Zn2SiSe4 (Fd-3m); PBEsol; lowest optical phonon at the zone centre (negative if imaginary) -25.40 cm⁻¹
TiFePt2 (I4/mmm, no. 139); PBEsol; lowest optical phonon at the zone centre (negative if imaginary) 106.3 cm⁻¹
BaScAgTe3 (Cmcm); PET-OMAD-S (machine-learned potential); lowest optical phonon at the zone centre (negative if imaginary) 36.55 cm⁻¹
Mg3STe2 (P3m1, no. 156); GAM; lowest optical phonon at the zone centre (negative if imaginary) 24.53 cm⁻¹
Ag3TaS3Te (R3m); r2SCAN; lowest optical phonon at the zone centre (negative if imaginary) 38.98 cm⁻¹
Fe3GaC2 (P63/mmc, no. 194); PBEsol; lowest optical phonon at the zone centre (negative if imaginary) 55.00 cm⁻¹
Zn3Pb5Se4Te4 (Cm, no. 8); PET-OMat-S (machine-learned potential); lowest optical phonon at the zone centre (negative if imaginary) -29.62 cm⁻¹
Zn2CuGaSe4 (Amm2, no. 38); MACE-MPA-0 (machine-learned potential); lowest optical phonon at the zone centre (negative if imaginary) 46.42 cm⁻¹
Cs2PoBr6 (Fm-3m, no. 225); r2SCAN; lowest optical phonon at the zone centre (negative if imaginary) 23.87 cm⁻¹; mean electronic relative permittivity 3.555; long-wavelength refractive index (mean over directions) 1.886; birefringence (extraordinary less ordinary index) 0.000
potassium azide (R-3m, no. 166); MACE-MPA-0 (machine-learned potential); lowest optical phonon at the zone centre (negative if imaginary) 138.5 cm⁻¹
MoNi2Cu (P4/mmm, no. 123); PET-OMat-S (machine-learned potential); lowest optical phonon at the zone centre (negative if imaginary) 141.9 cm⁻¹
ZrS5 (Cmcm, no. 63); MACE-MPA-0+D3(BJ) (machine-learned potential); lowest optical phonon at the zone centre (negative if imaginary) -209.4 cm⁻¹
La4AgS7 (C2/m, no. 12); SevenNet-0 (machine-learned potential); lowest optical phonon at the zone centre (negative if imaginary) 28.96 cm⁻¹
C3H5Cl5NNb (Pna21, no. 33); PET-MAD-S 1.6+D3(BJ) (machine-learned potential); lowest optical phonon at the zone centre (negative if imaginary) 23.25 cm⁻¹
Cd3Sn2S3Te2 (R3m, no. 160); PET-OMAD-S (machine-learned potential); lowest optical phonon at the zone centre (negative if imaginary) 33.61 cm⁻¹
Co4Ag (R-3m); EAM (force field); lowest optical phonon at the zone centre (negative if imaginary) 60.52 cm⁻¹
C6Cl4O2 (P21/c, no. 14), under 1.5 GPa; r2SCAN+D3(BJ); lowest optical phonon at the zone centre (negative if imaginary) 21.95 cm⁻¹
ScPtNiCu (Pmmm, no. 47); PET-OMat-S (machine-learned potential); lowest optical phonon at the zone centre (negative if imaginary) 142.8 cm⁻¹
SrV10O15 (Cmce, no. 64), uniaxial strain ∥ [010]: +3%; r2SCAN (remark: doubtful); lowest optical phonon at the zone centre (negative if imaginary) 37.18 cm⁻¹
Ga2Al2N3Sb (R3m, no. 160); PET-MAD-S 1.6 (machine-learned potential); lowest optical phonon at the zone centre (negative if imaginary) 43.97 cm⁻¹
ScBiO4 (Cmmm, no. 65); MACE-MPA-0 (machine-learned potential); lowest optical phonon at the zone centre (negative if imaginary) 117.6 cm⁻¹
Y4PdGa3 (Imm2, no. 44); SevenNet-l3i5 (machine-learned potential); lowest optical phonon at the zone centre (negative if imaginary) 47.02 cm⁻¹
Rb2LaInO4 (P2/m, no. 10); SevenNet-l3i5+D3(BJ) (machine-learned potential); lowest optical phonon at the zone centre (negative if imaginary) 63.77 cm⁻¹
NbIrGe (P-42m, no. 111); PBEsol; lowest optical phonon at the zone centre (negative if imaginary) 92.10 cm⁻¹
CaRh3Ge2 (P6/mmm, no. 191); HISS; lowest optical phonon at the zone centre (negative if imaginary) 67.23 cm⁻¹
wurtzite InAs (P63mc); PET-OMat-S+D3(BJ) (machine-learned potential); lowest optical phonon at the zone centre (negative if imaginary) 37.37 cm⁻¹
Ru2Sb3 (R-3c); MACE-MPA-0 (machine-learned potential); lowest optical phonon at the zone centre (negative if imaginary) -39.89 cm⁻¹
Fe2Ga3 (P-3m1, no. 164); PBEsol; lowest optical phonon at the zone centre (negative if imaginary) 92.54 cm⁻¹
Pb4CdTe5 (I4/mmm); PET-OMAD-S (machine-learned potential); lowest optical phonon at the zone centre (negative if imaginary) -32.86 cm⁻¹
BaFeGeO6 (P312, no. 149); SevenNet-l3i5 (machine-learned potential); lowest optical phonon at the zone centre (negative if imaginary) 85.46 cm⁻¹
Mg2ZrRh4Ge (P4/mmm); HSE06; lowest optical phonon at the zone centre (negative if imaginary) 113.1 cm⁻¹
KBiSe2 (P4/mbm, no. 127); SevenNet-0 (machine-learned potential); lowest optical phonon at the zone centre (negative if imaginary) -56.58 cm⁻¹